Q: What does r2SCAN give for V$_4$W$_2$Al$_3$ (space group P$\bar{1}$, #2)?
A: The unscreened Drude plasma frequency ħω_p is 3.09 eV, the smallest eigenvalue of the unscreened plasma frequency tensor is 2.72 eV, the lowest plasmon frequency is 20.07 eV, the opaque-surface solar absorptance α$_{sol}$ is 42 %, the visible light transmission (VLT) through a 10 nm film is 19 % and the hyperbolic bandwidth is 0.00 eV.

Task: estimate the r2SCAN result for Y$_2$Rh$_3$Ge (space group R$\bar{3}$m, #166).
Answer: unscreened Drude plasma frequency ħω_p 4.35 eV, smallest eigenvalue of the unscreened plasma frequency tensor 3.47 eV, lowest plasmon frequency 12.32 eV, localised surface plasmon Q factor (−ε$_1$/ε$_2$) for 633 nm light 0.05, opaque-surface solar absorptance α$_{sol}$ 39 % and visible light transmission (VLT) through a 10 nm film 19 %

Task: estimate the r2SCAN result for ScPd$_2$Zn (space group I4/mmm, #139).
Answer: unscreened Drude plasma frequency ħω_p 4.93 eV, smallest eigenvalue of the unscreened plasma frequency tensor 3.59 eV, lowest plasmon frequency 12.17 eV, localised surface plasmon Q factor (−ε$_1$/ε$_2$) for 633 nm light 0.10, opaque-surface solar absorptance α$_{sol}$ 42 % and visible light transmission (VLT) through a 10 nm film 30 %

Task: estimate the r2SCAN result for V$_7$Ru (space group Im$\bar{3}$m, #229).
Answer: unscreened Drude plasma frequency ħω_p 6.03 eV, lowest plasmon frequency 10.65 eV, opaque-surface solar absorptance α$_{sol}$ 35 %, visible light transmission (VLT) through a 10 nm film 15 % and average imaginary part of the interband relative permittivity (800–2500 nm) 34